{"compound": "SnHgRb2Te4", "space_group": "#121", "system": "T/K = 300", "method": "r2SCAN+rVV10", "κph [W/mK]": 0.68, "isotopically pure lattice thermal conductivity [W/mK]": 0.68, "lattice contribution to the thermal conductivity with 100 nm grains [W/mK]": 0.53, "phonon thermal diffusivity Dph [mm²/s]": 0.59, "heat capacity at constant volume (Cv) [MJ/(m³ K)]": 1.14, "anharmonic linewidth/frequency (heat-capacity-weighted, %)": 3.7}
{"compound": "ZrOTe", "space_group": "#129", "system": "T/K = 300", "method": "r2SCAN+rVV10", "κph [W/mK]": 9.7, "isotopically pure lattice thermal conductivity [W/mK]": 9.9, "lattice contribution to the thermal conductivity with 100 nm grains [W/mK]": 5.7, "phonon thermal diffusivity Dph [mm²/s]": 5.4, "heat capacity at constant volume (Cv) [MJ/(m³ K)]": 1.80, "anharmonic linewidth/frequency (heat-capacity-weighted, %)": 1.7}
{"compound": "GaMgN", "space_group": "#129", "system": "T/K = 600", "method": "r2SCAN", "remark": "metallic, and in good metals electrons carry most of the heat; the lattice part leaves out scattering by electrons, so may be too high", "κL,a [W/mK]": 4.8, "lattice contribution to the b-axis thermal conductivity [W/mK]": 4.8, "phonon thermal conductivity parallel to c [W/mK]": 3.9}
{"compound": "GaIrRuTi", "space_group": "#216", "system": "T/K = 600", "method": "r2SCAN", "κph [W/mK]": 8.0, "isotopically pure lattice thermal conductivity [W/mK]": 8.2, "lattice contribution to the thermal conductivity with 100 nm grains [W/mK]": 6.1, "phonon thermal diffusivity Dph [mm²/s]": 2.8, "heat capacity at constant volume (Cv) [MJ/(m³ K)]": 2.90, "anharmonic linewidth/frequency (heat-capacity-weighted, %)": 0.89}